Simulation summary

Within TASK, interstitial H at the interfaces of SiO2 on both polar surfaces of GaN (GaN side of interface 2, 2.2 Å in, N face (000-1) against SiO2, bonds to 1 N when q = +1, to 3 Ga when q = -1) (remark: one site in one model; a metastable level in HSE06; the same calculation in HSE06 missed its lab check) is found to have a Fermi level position above the GaN VBM where the stable charge state changes between 0 and -1 of 1.07 eV.